| Formula | Space group | System | Functional | Remark | Total magnetic moment per cell [Bohr magnetons] | Highest spin magnetic moment among all atomic sites [Bohr magnetons] |
|---|---|---|---|---|---|---|
| Al₄CeGe₂Pt | R3̄m | neutral Al interstitial (Alᵢ), 32-atom cell | DFT-PBEsol | - | 2.48 | 0.523 |
| Ga₂InP₃ | P3m1 | neutral interstitial H (Hᵢ), 36-atom cell | TASK | doubtful | 0.220 | 0.045 |
| FeO₄V | Imma | neutral missing Fe atom (Va(Fe)), 24-atom cell | DFT-r2SCAN | - | 2 | 3.891 |
| GeS₂ | P4₂/nmc | In atom occupying a Ge lattice site (InGe), 1 in 18 | DFT (LDA) | doubtful: the moment doesn't fit the electron count, so bands are partly filled on this k-mesh | 0.743 | 0.054 |